First-principles data

Within HSE06, the (100) surface of Rb5Au3O2 [Pbam] (7.3 Å film) is found to have a mean distance to the nearest neighbour of 2.676 Å, a distance between the film's outermost nuclei of 7.305 Å and a shortest distance between two atoms of 1.950 Å.

The (010) surface plane of PdMo2Hf3 [Cmmm] (13.7 Å film) was studied in r²SCAN, where its mean distance to the nearest neighbour equals 2.788 Å, its distance between the film's outermost nuclei equals 11.45 Å and its shortest distance between two atoms equals 2.774 Å.